We ran DFT-PBEsol on a substitutional Ge impurity at the Al site (GeAl) in MoCuAl4 (I4/mmm, no. 139) (site fraction 1/16) and found that its density of electronic states g(E) within roughly 0.4 eV on either side of the Fermi level is 0.216 states/eV per atom. We ran HISS on a neutral Ag vacancy in Ba2AgB2O6 (C2/m) (66-atom cell) and found that its density of electronic states g(E) within roughly 0.4 eV on either side of the Fermi level is 0.090 states/eV per atom. We ran DFT-PBEsol on W substituting for Hf (6-fold site) in Hf3Co4Ge4 (C2/m) (1 in 9) and found that its density of electronic states g(E) within roughly 0.4 eV on either side of the Fermi level is 0.673 states/eV per atom. We ran DFT-r2SCAN on a substitutional P impurity at the N site (PN) in Nb2WCN2 (P-6m2, no. 187) (site fraction 1/8) and found that its density of electronic states g(E) within roughly 0.4 eV on either side of the Fermi level is 0.228 states/eV per atom. We ran r2SCAN+D3(BJ) on a substitutional N impurity at the S site (NS) (site 5 of 5) in Zr4S5SeTe2 (Pm, no. 6) (site fraction 1/15) and found that its density of electronic states g(E) within roughly 0.4 eV on either side of the Fermi level is 0.133 states/eV per atom. We ran DFT-PBEsol on a substitutional Cs impurity at the Rb site (Cs_Rb) in Rb2VCl4Br2 (I4/mmm, no. 139) (site fraction 1/8) and found that its density of electronic states g(E) within roughly 0.4 eV on either side of the Fermi level is 0.442 states/eV per atom, its spin polarisation in the vicinity of the Fermi level is 99.11 %, its net spin magnetisation per cell is 4 Bohr magnetons and its largest local magnetic moment (spin contribution) is 0.978 Bohr magnetons. We ran DFT-HSE06 on a neutral missing Hf atom (VHf) in HfCoAl5 (P4/mmm, no. 123) (supercell size: 28 atoms) and found that its density of electronic states g(E) within roughly 0.4 eV on either side of the Fermi level is 0.256 states/eV per atom. We ran BEEF-vdW on Pt2CuAl (P4/mmm, no. 123) and found that its density of electronic states g(E) within roughly 0.4 eV on either side of the Fermi level is 0.210 states/eV per atom. When CaLa2Ni4Ga2 (C2/m, no. 12) is calculated with DFT-PBEsol, the density of electronic states g(E) within roughly 0.4 eV on either side of the Fermi level is 0.659 states/eV per atom. We ran DFT-PBEsol on a substitutional Mo impurity at the vanadium site (Mo_V) in V2PtSi2 (P4/mbm, no. 127) (site fraction 1/12) and found that its density of electronic states g(E) within roughly 0.4 eV on either side of the Fermi level is 0.773 states/eV per atom. We ran DFT-HSE06 on La3Zn8GaIn3 (P-1, no. 2) (dopant pair: middle) and found that its density of electronic states g(E) within roughly 0.4 eV on either side of the Fermi level is 0.335 states/eV per atom. When TiTaAlN (P-6m2) is calculated with DFT-HSE06, the density of electronic states g(E) within roughly 0.4 eV on either side of the Fermi level is 0.343 states/eV per atom. We ran DFT-HSE06 on IrCo2 (P-3m1) (remark: not the ground state) and found that its density of electronic states g(E) within roughly 0.4 eV on either side of the Fermi level is 0.417 states/eV per atom, its spin polarisation in the vicinity of the Fermi level is -12.85 % and its largest local magnetic moment (spin contribution) is 2.355 Bohr magnetons. When a substitutional La impurity at the Sr site (LaSr) in Ba2SrGe6 (Immm, no. 71) (site fraction 1/4) is calculated with r2SCAN+SOC, the density of electronic states g(E) within roughly 0.4 eV on either side of the Fermi level is 0.264 states/eV per atom. We ran rVV10 on H substituting for N in CrN (I4/mmm) (1 in 16) and found that its density of electronic states g(E) within roughly 0.4 eV on either side of the Fermi level is 0.438 states/eV per atom, its net spin magnetisation per cell is 0.001 Bohr magnetons and its largest local magnetic moment (spin contribution) is 2.308 Bohr magnetons. When Cl substituting for Te (site 1 of 2) in Y8PtP3Te4 (R-3m) (6.25% Cl) is calculated with SCAN+rVV10, the density of electronic states g(E) within roughly 0.4 eV on either side of the Fermi level is 0.518 states/eV per atom.